{"formula": "alpha-Al2O3", "sg": "R-3c", "case": "Mg on Al's site next to interstitial H, charge -1, spin 1/2, about C3 symmetry", "xc": "r2SCAN on HSE06 geometries", "remark": "this charge is never the stable one", "total net spin on aluminum atoms [electrons]": 0.01, "total net spin on hydrogen atoms [electrons]": 0.67, "total net spin on magnesium atoms [electrons]": 0.01, "total net spin on oxygen atoms [electrons]": 0.32}
{"formula": "AlN", "case": "O incorporated on the N sublattice paired with a vacancy on the N sublattice, net charge -1, electron spin 1/2, roughly Cs local symmetry", "xc": "r2SCAN on HSE06 geometries", "total net spin on aluminum atoms [electrons]": 0.71, "total net spin on nitrogen atoms [electrons]": 0.27, "total net spin on oxygen atoms [electrons]": 0.02}